DFT results

Crystal, Case, Method, Remark, Result
near-interfacial H_i defect in an a-HfO2/a-InGa3Zn2O8 stack, "1.1 Å into the amorphous InGa3Zn2O8 from interface 1, bonded to 1 O at charge +1, bonded to 2 Zn at charge -1", r2SCAN, one site in one model; one charge is only metastable; the same calculation in HSE06 missed its lab check, thermodynamic transition level ε(+1/-1) relative to the valence band maximum of amorphous InGa3Zn2O8 2.87 eV
O vacancy decorated with 2 H atoms near the amorphous Al2O3/amorphous InGa3Zn2O8 interface, 0.4 Å into the amorphous Al2O3 from interface 2, r2SCAN, one site in one model; a metastable level in HSE06; includes a wider rearrangement of the stack; the same calculation in HSE06 missed its lab check, thermodynamic transition level ε(+1/0) relative to the valence band maximum of amorphous InGa3Zn2O8 0.38 eV